Computed values

Calculations on Sc₆IrSb₂ (101̄0) in No. 189 (19.8 Å film) with PBEsol yield a calculated band gap Eg of 0.00 eV.
Calculations on Na₃ErCl₆ in No. 14 with HISS yield a calculated band gap Eg of 6.13 eV.
With MACE-MPA-0+D3(BJ) (machine-learned potential), we obtain for RbCdInBr₆ in No. 149 an elastic stiffness constant C44 of 6.32 GPa, a Poisson's ratio (Hill) of 0.325, a longitudinal sound velocity vl (polycrystalline) of 2.219 km s⁻¹, a S-wave velocity of the polycrystalline material of 1.130 km s⁻¹ and a Debye temperature ΘD from the average sound velocity of 114.6 K.
Calculations on a gallium-on-gold substitution in purple gold (AuAl₂) (7.69% Ga) with r2SCAN yield a DOS near EF (about ±0.4 eV) of 0.258 states/eV per atom.
With LDA, we obtain for Ta₄IrCo (101) in No. 124 (3.9 Å film) an electron work function of 3.93 eV.
With r2SCAN, we obtain for a (001)-cut slab of lithium ytterbium oxide (about 7 Å thick, with Y for the outermost Yb) (remark: 4f levels left out) a calculated band gap Eg of 3.82 eV.
With HSEsol, we obtain for L12-ordered CoPt₃ a DOS near EF (about ±0.4 eV) of 0.531 states/eV per atom, a DOS spin polarization near EF of 0.41 % and a largest on-site spin moment of 2.451 μB. As measured, it has an ordered moment of 1.64 μB (L1_2 ordered, for Co, bulk, chemically ordered, polarized neutron scattering).
With BEEF-vdW, we obtain for Ba₂La₄Sb₃O₂ (101) in No. 139 (14.5 Å film) a DOS near EF (about ±0.2 eV) of 0.695 states/eV per atom.
With r2SCAN+SOC, we obtain for GdCoC in P42/mmc a DOS near EF (about ±0.4 eV) of 0.492 states/eV per atom, a largest on-site spin moment of 6.721 μB and a largest magnitude of the atomic orbital moment μL of 0.027 μB.
Calculations on Ge substituting for C in MgLa2MnC in P4/mmm (1 in 6) with PBEsol yield a substitution energy E_sub of 0.53 eV.
With BEEF-vdW, we obtain for LiPdH in P4/mmm a DOS near EF (about ±0.4 eV) of 0.144 states/eV per atom.
Calculations on a chromium-on-titanium substitution in rock-salt titanium monocarbide (12.5% Cr) with PBEsol yield a cell parameter a of 4.258 Å, a mean dopant–neighbour distance over the 6 closest atoms of 2.091 Å and a change in average atomic volume of -2.452 %.
With LDA, we obtain for TiSiGe (001) in No. 13 (8.4 Å film) a DOS near EF (about ±0.2 eV) of 0.713 states/eV per atom.
Calculations on Cr substituting for Zn in Cu2ZnSiS4 in Pmn21 (1 in 4) with PBEsol yield a total spin magnetic moment of the cell of 4 μB and a largest on-site spin moment of 3.257 μB.
Calculations on ZnInF₆ (112̄0) in No. 148 (5.3 Å film) with LDA (remark: doubtful: it includes the strain energy of another functional's geometry) yield a surface formation energy of 0.54 J m-2.
With PBEsol, we obtain for Mg₅Pt₃ in No. 2 a cell parameter a of 5.374 Å, a b of 7.516 Å and a c lattice constant of 7.690 Å.